With RPBE//rev-vdW-DF2, we obtain for CH₃C(O)₂CHC(CH₂)O* dissociation to CH₃C(O)₂CC(CH₂)O* + H* at the (111) surface of molybdenum an ETS − EIS, with the adsorbed reactant as initial state of 0.94 eV.
With rev-vdW-DF2, we obtain for the reaction Pt(MeCp)(CH3)3* → Pt(MeCp)(CH2)(CH3)2* + H* on Pt(111) (remark: this method missed its lab check) an ETS − EIS, with the adsorbed reactant as initial state of 0.91 eV and a transition-state energy referenced to the vapour-phase reactant of -0.55 eV.
Calculations on SiH₂Cl₂* → SiHCl₂* + H* on the Si-terminated tetragonal WSi₂(112) surface with r2SCAN+rVV10//rev-vdW-DF2 (remark: the same calculation in rev-vdW-DF2 missed its lab check) yield an ETS − EIS, with the adsorbed reactant as initial state of 0.30 eV and a transition-state energy referenced to the vapour-phase reactant of -0.09 eV.
Calculations on the reaction CH2OH* → CHOH* + H* on Al-terminated θ-CuAl2(001) with optB88-vdW//rev-vdW-DF2 (remark: the same calculation in rev-vdW-DF2 missed its lab check) yield an ETS − EIS, with the adsorbed reactant as initial state of 1.55 eV.
Calculations on the reaction SiClN(C(CH3)(NCH(CH3)2))(CH(CH3)2)* → SiN(C(CH3)(NCH(CH3)2))(CH(CH3)2)* + Cl* on Si-terminated NiSi2(111) with rev-vdW-DF2 (remark: this method missed its lab check) yield an ETS − EIS, with the adsorbed reactant as initial state of 0.58 eV.
With RPBE//rev-vdW-DF2, we obtain for the CHCHC(CCH)CHC* fragmentation step giving CHCC(CH)CHC* + CH* on an Ru(101̄5) slab an ETS − EIS, with the adsorbed reactant as initial state of 1.27 eV.
With rev-vdW-DF2, we obtain for SiHF* dissociation to SiF* + H* at the (111) surface of iridium (remark: this method missed its lab check; the saddle is mainly another motion than the bond's breaking) an ETS − EIS, with the adsorbed reactant as initial state of 0.05 eV.
Calculations on the elementary step CH₂NH₂* → CH₂* + NH₂* on CoAl(110) with mixed Al/Co termination with RPBE//rev-vdW-DF2 yield an ETS − EIS, with the adsorbed reactant as initial state of 0.71 eV.